Simulation summary

Within RPBE, grain boundary diffusion of N along the Σ5 (210)[001] symmetric tilt grain boundary in fcc Au (remark: the same calculation in r2SCAN missed its lab check; may depend on the cell's width) is found to have an interstitial N migration energy along [1-20] of 0.47 eV.
N diffusion along the Σ3 (112)[1-10] symmetric tilt grain boundary in fcc Rh was studied in RPBE (remark: the same calculation in r2SCAN missed its lab check), where its interstitial N migration energy along [1-10] equals 0.39 eV and its interstitial N migration energy along [11-1] equals 1.24 eV.